Simulation summary

* TiV2Mo (space group Fm-3m): PET-OMat-S (machine-learned potential) formation energy -0.01 eV/atom